crystal; space group; system; functional; remark; result; lab value
CoNiGeSi; Pmm2; -2.4% biaxial strain in the (010) plane; AM05; -; "density of states within about 0.2 eV of the Fermi level 0.486 states/eV per atom; mean Fermi velocity 3.301 10⁵ m/s; energy relative to the unstrained cell 11.09 meV/atom; mean in-plane stress, positive in tension -6.782 GPa"; -
Al2CoTi; P4/mmm; -; RPBE; -; "density of states within about 0.2 eV of the Fermi level 0.786 states/eV per atom; mean Fermi velocity 3.092 10⁵ m/s"; -
B2 AlNi; -; on the lattice of IrAl; LDA+SOC; -; "density of states within about 0.2 eV of the Fermi level 0.460 states/eV per atom; mean Fermi velocity 6.681 10⁵ m/s; largest spin moment on one atom 0.000 μB"; -
VTiCN; R3m; -; LDA; -; "density of states within about 0.2 eV of the Fermi level 0.396 states/eV per atom; mean Fermi velocity 4.550 10⁵ m/s"; -
FeBC; P-6m2; -; r²SCAN; -; "density of states within about 0.2 eV of the Fermi level 0.211 states/eV per atom; mean Fermi velocity 4.460 10⁵ m/s; spin polarisation near the Fermi level -61.66 %; largest spin moment on one atom 2.862 μB"; -
Pt2Pd2GeSi3; Pm; -; vdW-DF; -; density of states within about 0.2 eV of the Fermi level 0.285 states/eV per atom; -
FeS; P4/nmm; -; revTPSS; -; "density of states within about 0.2 eV of the Fermi level 0.518 states/eV per atom; mean Fermi velocity 3.123 10⁵ m/s"; -
HfZrTi2Si4; Pmmm; -; PBEsol; -; density of states within about 0.2 eV of the Fermi level 0.549 states/eV per atom; -
B20 NiSi; -; -; PBE; -; "density of states within about 0.2 eV of the Fermi level 0.342 states/eV per atom; shear modulus (Hill average) 46.50 GPa; Young's modulus (Hill average) 128.4 GPa; energy relative to the Pnma structure 97.27 meV/atom; Poisson's ratio (Hill average) 0.381; longitudinal speed of sound in a polycrystal 6.217 km/s"; NiSi (Pnma): Young's modulus = 132 GPa (average in polycrystalline thin film)
A15 Mo3Si; Pm-3n; -; PBE; -; density of states within about 0.2 eV of the Fermi level 0.447 states/eV per atom; -
rock-salt ScP; -; at 4 GPa; PBEsol; -; density of states within about 0.2 eV of the Fermi level 0.132 states/eV per atom; -
VTiZr2Si4; Pmm2; -; PBEsol; -; density of states within about 0.2 eV of the Fermi level 0.520 states/eV per atom; -
ordered Nb3Al0.5In0.5; Pm-3; -; PBEsol; -; density of states within about 0.2 eV of the Fermi level 1.423 states/eV per atom; -
BeSiN2; P-6m2; -; rev-vdW-DF2; -; density of states within about 0.2 eV of the Fermi level 0.102 states/eV per atom; -
Nb3Hf3C4; P3m1; -; PBEsol; -; density of states within about 0.2 eV of the Fermi level 0.498 states/eV per atom; -
ordered Hf0.6Zr0.4N; R-3m; +2% biaxial strain in the (0001) plane; PBE; -; "density of states within about 0.2 eV of the Fermi level 0.328 states/eV per atom; mean in-plane stress, positive in tension 8.440 GPa"; -
NbTi4N5; C2/m; +0.75% biaxial strain in the (100) plane; PBE; -; "density of states within about 0.2 eV of the Fermi level 0.441 states/eV per atom; energy relative to the unstrained cell 1.539 meV/atom; mean in-plane stress, positive in tension 3.989 GPa"; -
HfNb4C5; R-3m; -; vdW-DF-C09; -; density of states within about 0.2 eV of the Fermi level 0.257 states/eV per atom; -
HfWO5; Amm2; on the lattice of TiWO5; PBEsol; -; density of states within about 0.2 eV of the Fermi level 0.083 states/eV per atom; -
ZrTi3Si4; Pm; at 8 GPa; MS2; -; density of states within about 0.2 eV of the Fermi level 0.262 states/eV per atom; -
ZrMoSe4; -; sheet; revPBE; -; density of states within about 0.2 eV of the Fermi level 0.544 states/eV per atom; -
Ga2SeTe2; -; sheet, on the lattice of Sb2SeTe2; LDA; doubtful; density of states within about 0.2 eV of the Fermi level 0.689 states/eV per atom; -
VGaS2Se2; P-4m2; -4.5% biaxial strain in the (001) plane; PBE+D3(BJ); -; "density of states within about 0.2 eV of the Fermi level 0.457 states/eV per atom; spin polarisation near the Fermi level 61.32 %; largest spin moment on one atom 1.019 μB; energy relative to the unstrained cell 23.54 meV/atom; mean in-plane stress, positive in tension -3.662 GPa"; -
NiCuRu2; Pmmm; +3% biaxial strain in the (001) plane, other dimensions held; PBE; -; "density of states within about 0.2 eV of the Fermi level 1.345 states/eV per atom; mean Fermi velocity 2.983 10⁵ m/s"; -
TaNb2TiC4; P2/m; +3.6% uniaxial strain along [010]; PBEsol; -; "density of states within about 0.2 eV of the Fermi level 0.350 states/eV per atom; energy relative to the unstrained cell 20.45 meV/atom; uniaxial stress, positive in tension 16.23 GPa"; -
ordered Hf0.5Zr0.5W2; F-43m; +3% biaxial strain in the (001) plane; LDA; -; density of states within about 0.2 eV of the Fermi level 0.466 states/eV per atom; -
Ag2PtCeMg4; R-3m; -1% uniaxial strain along [11-20]; PBEsol; doubtful; density of states within about 0.2 eV of the Fermi level 1.575 states/eV per atom; -
Nb2CSi; R-3m; on the lattice of Mo2CSi; LDA; -; "density of states within about 0.2 eV of the Fermi level 0.663 states/eV per atom; mean Fermi velocity 4.971 10⁵ m/s"; -
ordered Sn0.1Si0.4Ge0.5; R3m; -0.5% biaxial strain in the (10-10) plane; PBEsol; -; "density of states within about 0.2 eV of the Fermi level 0.070 states/eV per atom; energy relative to the unstrained cell 0.610 meV/atom; mean in-plane stress, positive in tension -0.776 GPa"; -
NbWTe4; -; sheet; PBE; -; density of states within about 0.2 eV of the Fermi level 0.662 states/eV per atom; -
Pb2TiMoO6; Fm-3m; -; optB88-vdW; -; "density of states within about 0.2 eV of the Fermi level 0.404 states/eV per atom; spin polarisation near the Fermi level 11.66 %"; -
NbTaCN; P3m1; at 7.5 GPa; WC; -; "density of states within about 0.2 eV of the Fermi level 0.384 states/eV per atom; mean Fermi velocity 4.724 10⁵ m/s"; -